Computed values

When In<sub>2</sub>YN<sub>3</sub> in P-3m1 is calculated with DFT-LDA (remark: doubtful: it includes the strain energy of another functional's geometry), the ΔH<sub>f</sub> is -0.73 eV per atom.
When NbBiLi<sub>2</sub>O<sub>6</sub> in R3 is calculated with DFT (PBE) (remark: doubtful: it includes the strain energy of another functional's geometry), the ΔH<sub>f</sub> is -1.85 eV per atom.
When SnAu<sub>2</sub>Ag in F-43m is calculated with DFT (r2SCAN) (remark: doubtful: it includes the strain energy of another functional's geometry), the ΔH<sub>f</sub> is 0.03 eV per atom.
When Ti3TlC in Pm-3m is calculated with MS2 (remark: doubtful: it includes the strain energy of another functional's geometry), the ΔH<sub>f</sub> is -0.54 eV per atom.
When Co<sub>2</sub>Pb<sub>3</sub>Si<sub>4</sub>O<sub>14</sub> in C2 is calculated with PBE+U, the ΔH<sub>f</sub> is -2.32 eV per atom.
When ZnPbO<sub>2</sub> in Pmma is calculated with DFT-LDA, the ΔH<sub>f</sub> is -1.20 eV per atom.
When BN (boron nitride) in P-6m2 (initially WC-type) is calculated with SevenNet-0 (machine-learned potential) (remark: doubtful: it includes the strain energy of another functional's geometry), the ΔH<sub>f</sub> is 1.34 eV per atom. As measured, BN (hexagonal, P63/mmc) has a formation enthalpy of -254.4 kJ/mol (298 K).
When Mn6SSe4Te in P3m1 is calculated with DFT (PBEsol) (remark: doubtful), the ΔH<sub>f</sub> is -0.14 eV per atom.